| compound | space group | method | magnetic moment [μB/atom] |
|---|---|---|---|
| NaNbTe2 | P63/mmc, No. 194 | r²SCAN+rVV10 | 0.0 |
| Ba8In5Ta5O27 | P-3m1 | DFT-r2SCAN | 0.0 |
| Ca5Au2Pb4 | Pbam | DFT-r2SCAN | 0.0 |
| Ca<sub>11</sub>LaCd<sub>10</sub>As<sub>9</sub>Se<sub>9</sub> | Cm, No. 8 | r²SCAN+rVV10 | 0.0 |